Simulation summary

Q: What does PET-OMat-S (machine-learned potential) give for TiNi6Pb in P4/mmm?
A: The E$_{form}$ is -0.16 eV per atom.

Q: What does PET-OMat-S (machine-learned potential) give for AlCu$_{2}$Ti in #194?
A: The K$_{0}$ is 129 GPa.

Q: What does rev-vdW-DF2 give for Ag$_{4}$AuHf in #216?
A: The N(E) within ~0.2 eV of E$_{F}$ is 0.560 states/eV per atom.

Task: estimate the MACE-MPA-0 (machine-learned potential) result for Co$_{5}$Nb$_{4}$V in #123.
Answer: V/N 13.8 Å³/atom

Q: What does vdW-DF2 give for Hf3V4N7 in C2/m?
A: The N(E) within ~0.4 eV of E$_{F}$ is 0.333 states/eV per atom.

Task: estimate the DFT-r2SCAN result for AgTa in #221.
Answer: R at 589 nm 53.20 %, index of refraction n for 589 nm light 2.622, imaginary refractive index (589 nm) 3.048, index of refraction n for 193 nm light 2.324 and imaginary refractive index (193 nm) 2.240

Task: estimate the AM05 result for CuF$_{4}$Ge in #15 (at 6 GPa).
Answer: calculated electronic band gap 0.00 eV

Task: estimate the DFT-HSE06 result for S$_{3}$SnSr$_{2}$ in #71.
Answer: lattice parameter a 4.229 Å, b-axis lattice constant 5.963 Å, cell length c 12.71 Å, crystallographic density D$_{x}$ 4.043 g/cm³ and mean nearest-neighbor separation 2.977 Å

Task: estimate the DFT-HSE06 result for Pt$_{3}$RuSi$_{4}$Sr$_{2}$ in #115.
Answer: V/N 17.9 Å³/atom

Q: What does DFT-r2SCAN give for MnFePdNi5 in Amm2?
A: The K$_{0}$ is 191 GPa.

Q: What does DFT-PBEsol give for InPtU in #189?
A: The V/N is 20.9 Å³/atom.

Task: estimate the SevenNet-l3i5 (machine-learned potential) result for FeHf$_{2}$Mn$_{3}$ in #166.
Answer: c$_{44}$ 29.95 GPa, isotropic Poisson ratio (VRH) 0.402, aggregate compressional wave velocity V$_{P}$ 4.202 km s⁻¹, polycrystalline transverse sound velocity 1.700 km s⁻¹ and Θ$_{D}$ (elastic) 235.9 K

Q: What does PBEsol+DMFT give for Cr$_{3}$N$_{4}$Ta$_{4}$W in #38 (remark: doubtful: differences from other cells or methods may come from unequal k-meshes, smearings or other settings)?
A: The m*/m$_{band}$ is 1.145.

Q: What does r2SCAN0 give for AlB$_{5}$N$_{4}$P$_{2}$ in #146?
A: The calculated electronic band gap is 4.31 eV.

Q: What does DFT (LDA) give for Na2SiN2 in C2/m (on the lattice of Na2CN2)?
A: The harmonic average of the effective mass of holes over crystal directions is 1.294 m_e.

Task: estimate the WC result for AsCo$_{5}$Ga in #123.
Answer: N(E) within ~0.2 eV of E$_{F}$ 1.220 states/eV per atom, spin polarisation of the electronic states near the Fermi level -58.25 % and maximum spin magnetic moment on a single atom 1.634 μ_B